DFT results

At the BEEF-vdW level, Cd₃Sc₃As₃SeS₂ in Cm shows a calculated electronic band gap of 1.41 eV.

According to r2SCAN+rVV10, MoWSe₂Te₂ in P3m1 has a formation energy of -0.41 eV per atom.

According to PBEsol, HfNb₂TaN₄ in P3m1 has a formation energy of -1.42 eV per atom.

According to r²SCAN, LiInZrSe₃ in P2₁/m has an average volume per atom of 25.3 A^3/atom.

According to PBEsol, CdGaAsS in R3m has a formation energy of -0.47 eV per atom.

According to r²SCAN, La₂Co₂Al in Immm has an electronic density of states near the Fermi level (within about 0.2 eV) of 0.749 states/eV per atom.

According to r2SCAN+SOC, RbCaAuS₂ in Cmme has a calculated smallest valence-to-conduction band gap at the same k-point of 2.580 eV.

According to HSE06, Sr₂AlO₃H in I4mm has a calculated electronic band gap of 5.26 eV.

At the PBEsol level, Cs₂InAs in Amm2 shows a formation energy of -0.33 eV per atom.

At the PBEsol level, ZrSc₃Mo₆Cr₂ in R3m shows an average volume per atom of 16.9 A^3/atom.

At the PBEsol level, Zr₄PdZn in Cmmm shows a lowest q = 0 optical phonon frequency ν_opt (minus sign if imaginary) of 55.65 1/cm.

At the r²SCAN level, ZrMo₂NbN₄ in P4/mmm shows a crystallographic density Dx of 8.348 g/cm3, an average nearest-neighbor distance ⟨dNN⟩ of 2.180 Å, a cell length a of 3.122 Å, a length of lattice vector c of 8.820 Å and a mean distance d_avg of the 6 nearest atoms from the Mo site of 2.207 Å.

At the WC level, YAlGe in Cmcm shows an electronic density of states near the Fermi level (within about 0.2 eV) of 0.269 states/eV per atom.

At the LDA level, Ba₂LaRuO₆ in R-3 (under uniaxial strain of -1% in the [0001] direction) (remark: not the ground state) shows a magnetic moment of 0.29 μB/atom.

According to r²SCAN, VNi₆Bi in P4/mmm (-3% (001) biaxial strain, out-of-plane dimension fixed) has a lowest q = 0 optical phonon frequency ν_opt (minus sign if imaginary) of 61.00 1/cm.

At the r2SCAN+rVV10 level, Mn2FePb in F-43m (remark: not the ground state) shows a formation energy of 0.35 eV per atom.

At the PBEsol level, AgInAt₄ in I-4 (remark: without LO-TO splitting) shows a highest optical phonon frequency at Γ of 151 1/cm.

At the HSE06 level, TiNbCuAl₃ in R3m shows an average volume per atom of 15.1 A^3/atom.

At the PBEsol level, rutile MoO2 in P42/mnm (remark: doubtful: differences from other cells or methods may come from unequal k-meshes, smearings or other settings) shows a largest atomic spin magnetic moment of 1.200 μB.

At the r²SCAN level, ZrCo₂P₂ in P-3m1 (at 1.5 GPa) shows an electronic density of states near the Fermi level (within about 0.2 eV) of 0.807 states/eV per atom.

At the HSE06 level, InAl₂NP₂ in Cm shows a calculated electronic band gap of 0.79 eV.

According to HISS, PdIn2 in Fm-3m has a c44 of 28.66 GPa, a Poisson's ratio (Voigt–Reuss–Hill average) of 0.362, a longitudinal sound velocity vl (polycrystalline) of 3.847 km s⁻¹, a polycrystalline shear wave velocity of 1.789 km s⁻¹ and a θD from the mean sound velocity of 215.3 K.

Measurements on GaAs (F-43m) find a formation enthalpy of -71 kJ/mol, or -0.368 eV/atom (298 K). At the optB88-vdW level, SC16 GaAs (remark: doubtful: it includes the strain energy of another functional's geometry) shows a formation energy of -0.20 eV per atom.

According to AM05, TaAs in I4₁md (under uniaxial strain of +1.5% in the [001] direction, other dimensions fixed) has an E(ε) − E(0) of 3.001 meV atom⁻¹ and a uniaxial stress (+ tensile, − compressive) of 3.663 GPa.

According to r2SCAN+D3(BJ), HfSnS₂Te₂ in P3m1 (under uniaxial strain of +3% in the [11-20] direction, other dimensions fixed) has an average nearest-neighbor distance ⟨dNN⟩ of 2.685 Å, a minimum distance from S to its nearest neighbors of 2.551 Å and a longest S–X distance (X = first-shell neighbor) of 2.670 Å.

At the r²SCAN level, Mg₃HfZrTiN₆ in C2 shows an average distance between Ti and its 6 nearest neighbours of 2.125 Å and an average distance between Zr and its 6 nearest neighbours of 2.201 Å.

According to PBEsol, Bi₂O₂Te in I4/mmm (-1.6% equibiaxial strain in (110)) has an average volume per atom of 19.4 A^3/atom.

According to TPSS, Mg₂LiNi in P4/mmm (remark: doubtful) has a mean Fermi speed of 4.939 10⁵ m/s.

According to PBEsol, Rb₂KInIBr₃ in Pm (remark: doubtful) has an average electron effective mass of 0.56 m_e.

According to r²SCAN, L21 TaFe₂Al (at 4 GPa) has a cell length a of 5.835 Å, a crystallographic density Dx of 10.69 g/cm3, an average nearest-neighbor distance ⟨dNN⟩ of 2.527 Å, a minimum distance from Fe to its nearest neighbors of 2.527 Å, a longest Fe–X distance (X = first-shell neighbor) of 2.527 Å and a relative volume change of -1.599 %.

At the r²SCAN level, Al₂CS in P-4m2 (at 4.5 GPa) shows a relative volume change of -3.359 %.

At the HSE06 level, PtRuNi2Si2 in P4mm shows an average volume per atom of 12.2 A^3/atom.